| Crystal | Space group | Case | Method | Remark | Result |
|---|---|---|---|---|---|
| cubic ruthenium monosilicide | Pm-3m | freestanding 1.44 nm thick membrane with (110) surface orientation, made, 7-atomic-layer film with current flowing along [001] at 300 K | RPBE on rescaled r2SCAN geometries | not checked against measurements | ballistic Landauer conductance per width 12.9 G₀/nm; G$_{ballistic}$/A 0.686 ×10¹⁵ S/m²; area-normalized ballistic conductance relative to bulk 1.54; electrical conductivity normalized to the bulk value for the same constant relaxation time 1.09 |
| the reaction Rh(EtCp)(cod)* + O* → Rh(EtCp)* + cyclo[CH(O)CH2CH2CHCHCH2CH2CH]* on Rh(100) | - | cod: 1,5-cyclooctadiene | r2SCAN+rVV10//rev-vdW-DF2 | this method puts whole depositions too far uphill; an adsorbed state has a lower form, perhaps behind a barrier | reaction energy relative to isolated adsorbed species, without coadsorbate interactions -1.85 eV |
| hexagonal AlTi$_{2}$N | P6$_{3}$/mmc | Fe atom occupying an Al lattice site | PBEsol on r2SCAN geometries | not checked against measurements | defect formation energy of dissolved Fe, chemical potentials fixed by bulk Fe and bulk Al 1.41 eV |
| substitutional nitrogen (N_O) near the interface in an amorphous SiO$_{2}$-on-InGaZnO$_{4}$ stack, both layers amorphous | - | 0.3 Å from interface 1 in a-SiO$_{2}$, coordinated by 1 In, 1 Si and 1 Zn | HISS | one site in one model; shallow levels aren't counted; includes a wider rearrangement of the stack; a more oxidized form may be more stable; its depth differs with its charge | stable defect charge at E$_{F}$ − E$_{V}$ = 0, with E$_{V}$ that of a-InGaZnO$_{4}$ 5 e; most stable charge state when E$_{F}$ lies at the CBM of a-InGaZnO$_{4}$ -1 e |
| polar orthorhombic (Pca21) HfO2 with La on 3.12% of the cation sites and P on 3.12% of the cation sites | - | stress-free, one quasi-random Hf30LaPO64 cell, uniform polarization reversal through the tetragonal structure | r2SCAN+rVV10 | the tetragonal structure is distorted | mean distance moved by the anions relative to the cations 0.510 Å; effective anion charge averaged over the switching path -1.91 e |
| CH$_{2}$OH adsorbed on Ru(10-15) precovered with 1.2 chd per nm² | - | 1.69 nm² cell, chd: 1,3-cyclohexadiene | rev-vdW-DF2 | - | shortest C–Ru bond length between adsorbate and surface 2.09 Å; shortest O–Ru bond length between adsorbate and surface 2.23 Å; intra-adsorbate C–H bond length 1.10 Å; intra-adsorbate C–O bond length 1.47 Å; intra-adsorbate O–H bond length 0.99 Å |
| polar Pca2₁ phase of Hf$_{0.25}$Zr$_{0.75}$O$_{2}$ with 6.25 cat.% Y and compensating vacancies on 1.56% of O sites | - | zero stress, single Zr$_{23}$Hf$_{7}$Y$_{2}$O$_{63}$ SQS, single domain, axis 1 ∥ long axis, axis 3 ∥ P (fluorite reference) | r2SCAN | not checked against measurements | stiffness coefficient C11 345 GPa; stiffness coefficient C22 377 GPa; stiffness coefficient C33 376 GPa; stiffness coefficient C23 125 GPa; stiffness coefficient C13 106 GPa; stiffness coefficient C12 137 GPa |
| amorphous InGaZnO4 (cooled at 3 K/ps) | - | O atom (bonded to 1 In, 1 Ga and 1 Zn; to 1 In, 1 Ga and 2 Zn without the defect; 1.95 Å from the defect) at interstitial H (charge +1; as a hydroxyl; nearest metals Ga at 2.4 Å, Zn at 2.5 Å, In at 2.9 Å, Zn at 3.0 Å and Ga at 3.3 Å) | LAK on r2SCAN geometries | such values missed their lab check; a learned potential made the glass; the sign means little, as η is near 1 | ¹⁷O quadrupolar coupling constant C_Q 2.54 MHz |
| polar Pca2₁ phase of HfO$_{2}$ with 6.25 cat.% Sc and compensating vacancies on 1.56% of O sites | - | (001) film, 0% biaxial strain, Hf$_{30}$Sc$_{2}$O$_{63}$ SQS cell, homogeneous polarization switching via the tetragonal phase | HSE06 on r2SCAN+rVV10 geometries | not checked against measurements | polarization switching barrier 66.5 meV per formula unit |
| FeCl2(10-14) | - | reaction Fe(CH3)* + Cl* → Fe vacancy + FeCl(CH3)(g) at a top Fe atom (originally bonded to 5 Cl), 1.50 nm² cell | RPBE//r2SCAN+rVV10 | not checked against measurements; includes a rearrangement of the surface; its electronic state is in doubt; the vacancy's form may be peculiar to r2SCAN+rVV10 | energy to desorb the etch product -0.19 eV |
| gaseous NiCp | - | name: (cyclopentadienyl)nickel | G0W0@ωB97X-D3(BJ)//ωB97X-D3(BJ) | not checked against measurements | ionisation energy of occupied level 19, counted from the highest, degenerate levels grouped 17.2 eV; ionisation energy of occupied level 20, counted from the highest, degenerate levels grouped 17.6 eV; ionisation energy of occupied level 21, counted from the highest, degenerate levels grouped 22.1 eV; ionisation energy of occupied level 22, counted from the highest, degenerate levels grouped 26.5 eV |
| Ni at the coincidence interface of Ru(0001) with N-terminated WC-type TaN(0001) | - | one solute atom per 1.01 nm², matched at 16:13 surface cells, rotated by 13.9°, TaN strained by 2.2% and 2.2% | PBEsol | not checked against measurements; an idealized interface, with no sites tried inside the TaN | segregation energy at the most stable site, relative to a substitutional site in bulk Ru (negative = favorable segregation) -0.55 eV |
| baddeleyite (zirconia) | - | defect pair of a La atom occupying a Zr lattice site and a C atom occupying an O lattice site, charge 0, spin 1/2, on the O site with 4 Zr at a mean 2.21 Å, about C1 symmetry, nucleus: O with 4 Zr at 2.13 to 2.39 Å, 2.63 Å from the atom with the most spin | r2SCAN on HSE06 geometries | in a test radical the isotropic part was over 25% off the all-electron value | isotropic hyperfine interaction with the oxygen-17 nucleus -11.8 MHz; ¹⁷O anisotropic hfi parameter (A∥ − a)/2 -4.15 MHz |
| polar Pca2₁ phase of ZrO$_{2}$ with 6.25 cat.% Nd and compensating vacancies on 1.56% of O sites | - | (111) thin film, in-plane biaxial strain +2%, one Zr$_{30}$Nd$_{2}$O$_{63}$ quasirandom supercell, homogeneous ferroelectric switching along the Pbcm path in which O²⁻ penetrates the cation planes | PBEsol | not checked against measurements | polarization switching barrier 139.4 meV per formula unit; reaction energy of polarization switching, E$_{final}$ − E$_{initial}$, without dopant rearrangement -1.7 meV per formula unit; switched charge density along c divided by two (P$_{s}$) 70.4 μC/cm2 |
| (N$_{2}$)_i in a-InZnO (In:Zn = 1:1) | - | - | HSE06 | a learned potential made the glass; not checked against measurements; a lower hop is often missed; one hop doesn't show how mobile it is | standard deviation of the lowest single-hop N$_{2}$ migration barrier over void-adjacent sites in charge state 0 0.78 eV |
| a Ga vacancy near the interface of Al2O3 on Ga-terminated GaAs(001) | - | 0.1 Å into the GaAs from interface 1, the upper cation-terminated (001) face of GaAs against Al2O3, at a site bonded to 2 As + 3 O | TASK | one site in one model; includes a wider rearrangement of the stack; the defect moves or rebonds away from this site; not converged with the cell's size; the same calculation in HSE06 missed its lab check | effective correlation energy U (negative for negative-U behavior), charge state 0 0.36 eV |
| cubic gallium arsenide | F-43m | Li in an interstitial site at the Ga core of the perfect 60° dislocation, Burgers vector 1/2⟨110⟩, line along ⟨110⟩, glide plane (111), core structure: glide set, with a 5/7 ring and a single period, one defect per 16.0 Å of line | r2SCAN | this method missed its lab check in Si; includes the potential of a charged line, which depends on the cell | binding energy to the dislocation (positive = attractive) at a Fermi level 0.16 eV above the VBM 0.05 eV; binding energy to the dislocation (positive = attractive) at a Fermi level 0.72 eV above the VBM 0.38 eV |
| product complex of the gas-phase protolysis Ni(CH2CHCH2)Cp + (CH3)3CNH2 → Ni((CH3)3CNH)Cp + CH3CHCH2 | - | singlet state | r2SCAN-D4//ωB97X-D3(BJ) | not checked against measurements | H(298 K) − ΣH(free reactants, 298 K) 23.8 kJ mol⁻¹ |
| Co-doped Σ5 (310)[001] symmetric tilt grain boundary in fcc Ir | - | Ir-site substitution, solute areal density 4.28 nm⁻² | PBEsol | the solute's site lies off the boundary plane | m_Co, magnetic moment of the Co solute 1.22 μB |
| amorphous 5:1:3 indium-gallium-zinc oxide | - | Zn atom (neighbours O at 1.90, 1.91, 2.02 and 2.04 Å; nearest metal Zn at 2.86 Å; 2.56 Å from the defect) at interstitial H (charge +1; as a hydroxyl; nearest metals Zn at 2.3 Å, Zn at 2.4 Å, Zn at 2.6 Å, In at 2.8 Å and Zn at 3.0 Å) | LAK on r2SCAN geometries | such values missed their lab check; a learned potential made the glass | QCC C_Q for Zn-67 -21.1 MHz; asymmetry parameter η of the electric field gradient tensor 0.61 |
| reaction SiH3N(CH3)2* → SiH2N(CH3)2* + H* on Si-terminated IrSi(011) (axes b < a < c) precovered with 3.8 PF3 per nm² | - | 1.57 nm² of surface per periodic cell | r2SCAN+rVV10//rev-vdW-DF2 | the same calculation in rev-vdW-DF2 missed its lab check on clean surfaces' barriers; the layer rearranges into a higher form than its reference, and a lower one may exist; the clean surface's value is doubtful | E$_{TS}$(covered) − E$_{TS}$(clean), both relative to the gas phase 1.20 eV |
| gallium zinc oxide (amorphous, 1 Ga per 1 Zn) | - | O atom (bonded to 3 Ga; 2.56 Å from the defect) at interstitial H (charge -1; as H on metal; nearest metals Zn at 1.7 Å, Ga at 1.8 Å, Zn at 2.6 Å, Ga at 2.7 Å and Zn at 2.7 Å) | LAK on r2SCAN geometries | such values missed their lab check; a learned potential made the glass; usually not the lowest form at this charge | ¹⁷O quadrupolar coupling constant C_Q 4.92 MHz |
| Cd-substituted GaSb (F-43m, Ga-site dopant fraction 6.25%, dopant concentration 1.1×10²¹ cm⁻³) | - | periodic impurities in the neutral charge state, lattice vectors from r2SCAN+rVV10 before doping | r2SCAN | not checked against measurements | computed strain-only band gap change ΔE$_{g}$ on doping -0.069 eV |
| zincblende zinc sulfide | F-43m | Zn-vacancy-assisted migration of Zn-site Cd, path: the lowest for long-range travel, charge -2 | r2SCAN | a rival form or path lies close; not checked against measurements | lowest principal value of the elastic dipole difference, saddle point minus orientation-averaged ground state (positive = expansive) -5.3 eV; intermediate principal value of the saddle-point elastic dipole tensor relative to the orientation-averaged ground state (positive = expansive) -1.1 eV; largest principal value of the saddle-point elastic dipole tensor relative to the orientationally averaged ground-state dipole tensor (positive for lattice expansion) 2.3 eV |